LiCaP (space group P-6m2) was studied in PBEsol (remark: doubtful: two programs disagree under PBEsol), where its average lattice thermal conductivity at room temperature equals 3.183 W/(m K), its κ$_{L}$ (⊥ c, 300 K) equals 2.626 W/(m K), its phonon thermal conductivity along the c-axis at room temperature equals 4.298 W/(m K) and its isotropic average of the lattice thermal conductivity tensor at room temperature in the absence of isotopic disorder equals 3.218 W/(m K).
Cu$_{4}$SnGeS$_{6}$ (space group Cm) ((100) in-plane biaxial strain of +3%, no out-of-plane cell relaxation) was studied in HSEsol, where its calculated min. direct gap equals 0.386 eV.
Cd2HgTe3 (space group Cmc21) was studied in N12, where its average volume per atom equals 34.9 Å³ per atom.
Within PBEsol, In$_{3}$BN$_{3}$P (space group P3m1) ((11$\bar{2}$0) in-plane biaxial strain of +2%, no out-of-plane cell relaxation) (remark: doubtful: the smearing may have much effect on the result; without LO-TO splitting) is found to have a highest optical phonon frequency at Γ of 849 cm^-1.
Within r2SCAN, PdNi2Sn4 (space group R-3m) is found to have a DOS within ~0.2 eV of E$_{F}$ of 0.327 states/eV per atom.
Within r2SCAN, indium rhodium silicide (InRh$_{2}$Si) (space group P4/mmm) (using the MgRh$_{2}$Si cell parameters) is found to have a basal-plane resistivity scaling figure of merit (ρ$_{0λ}$) of 12.04 10⁻¹⁶ Ω m² and a ρλ along the c-axis of 12.20 10⁻¹⁶ Ω m².
Within LDA, the Cr-Mn-Pt compound CrMn$_{2}$Pt (space group P4/mmm) (remark: doubtful) is found to have an average volume per atom of 11.8 Å³ per atom.
the Ru-Pt-Ni compound Ru$_{3}$Pt$_{2}$Ni (space group P4/mmm) (biaxial ε$_{∥}$ = +0.75%, (100) plane) was studied in HSE06, where its DOS within ~0.2 eV of E$_{F}$ equals 0.894 states/eV per atom, its strain energy equals 2.487 meV atom⁻¹ and its average in-plane stress (σ$_{xx}$ + σ$_{yy}$)/2 (tensile > 0) equals 3.775 GPa.
VNbC2 (space group Pmm2) was studied in PBEsol, where its DOS within ~0.2 eV of E$_{F}$ equals 0.971 states/eV per atom, its Fermi-surface average of v$_{F}$ equals 2.612 10⁵ m/s, its shear modulus (VRH average) equals 78.63 GPa, its VRH Young's modulus equals 216.1 GPa, its Poisson's ratio (Voigt–Reuss–Hill average) equals 0.374 and its longitudinal acoustic velocity (polycrystalline average) equals 7.567 km/s.
Within PBEsol, V2PdGa (space group P4/mmm) is found to have a ΔE$_{f}$ of -0.30 eV/atom.
calcium tin arsenide (Ca$_{4}$SnAs) (space group P4/mmm) was studied in optB88-vdW, where its ΔE$_{f}$ equals -0.85 eV/atom.
Within PBEsol+SOC, magnesium titanium gold silicide (MgTiAu$_{2}$Si$_{2}$) (space group P$\bar{6}$m2) is found to have a DOS within ~0.2 eV of E$_{F}$ of 0.428 states/eV per atom, a largest single-site spin moment (m$_{max}$) of 0.165 μB and a largest magnitude of the atomic orbital moment μ$_{L}$ of 0.007 μB.
Mg5Zn2O7 (space group I4/mmm) was studied in rigid-ion Morse (force field), where its average volume per atom equals 9.4 Å³ per atom.
Within LDA, RbScCdBr6 (space group P312) is found to have a calculated min. direct gap of 2.748 eV.
zirconium selenide (ZrSe$_{5}$) (space group Cmcm) (uniaxial [001] strain of -0.8%) was studied in rVV10, where its strain energy equals 0.365 meV atom⁻¹ and its uniaxial stress (+ tensile, − compressive) equals -0.541 GPa.
Within HSE06, tin silicide (Sn$_{7}$Si$_{9}$) (space group R3m) (using the Ge$_{7}$Si$_{9}$ cell parameters) is found to have a DOS within ~0.4 eV of E$_{F}$ of 0.118 states/eV per atom.
the Cd-Ga-Sn compound CdGaSn$_{2}$ (space group P4/mmm) (using the InGaSn$_{2}$ cell parameters) was studied in r2SCAN (remark: doubtful), where its DOS within ~0.2 eV of E$_{F}$ equals 0.470 states/eV per atom and its Fermi-surface average of v$_{F}$ equals 11.02 10⁵ m/s.
Within HSE06, In5NAs3Sb (space group R3m) (at 2 GPa) is found to have a DOS within ~0.2 eV of E$_{F}$ of 0.071 states/eV per atom.
rubidium tin phosphide (RbSnP) (space group R3m) was studied in GW (G0W0 from PBE), where its calculated min. direct gap equals 1.141 eV.
the Hf-Cu-Ag compound Hf$_{6}$CuAg$_{5}$ (space group Cmm2) was studied in PBEsol, where its DOS within ~0.4 eV of E$_{F}$ equals 0.507 states/eV per atom.
ZrTiMo (space group P3m1) was studied in PBEsol, where its (ρλ)_avg over directions equals 11.97 10⁻¹⁶ Ω m², its basal-plane resistivity scaling figure of merit (ρ$_{0λ}$) equals 22.85 10⁻¹⁶ Ω m², its ρλ along the c-axis equals 6.130 10⁻¹⁶ Ω m², its Poisson's ratio (Voigt–Reuss–Hill average) equals 0.393, its longitudinal acoustic velocity (polycrystalline average) equals 5.027 km/s and its transverse elastic wave velocity in the polycrystal equals 2.112 km/s.
the Mo-Co-Al compound Mo$_{3}$Co$_{3}$Al$_{2}$ (space group R32) was studied in PBEsol, where its DOS within ~0.2 eV of E$_{F}$ equals 0.863 states/eV per atom, its shear modulus (VRH average) equals 60.83 GPa, its VRH Young's modulus equals 166.9 GPa, its c$_{11}$ equals 299.9 GPa, its c$_{12}$ equals 196.8 GPa and its c$_{13}$ equals 156.5 GPa.
Within r²SCAN+D3(BJ), titanium tin platinum sulfide (TiSnPtS$_{6}$) (space group P3m1) (applied [1$\bar{1}$00]–[11$\bar{2}$0] shear of +3.6%) is found to have a strain energy of 4.978 meV atom⁻¹ and a shear stress σ$_{s}$ of 2.168 GPa.
Within PBEsol+DMFT, the Ti-Ag compound TiAg$_{3}$ (space group P6$_{3}$/mmc) is found to have a largest long-lived d-shell local moment in the paramagnetic state of 0.968 μB, a max. d-shell μ$_{inst}$ of 1.890 μB and a quasiparticle mass renormalisation of 1.743.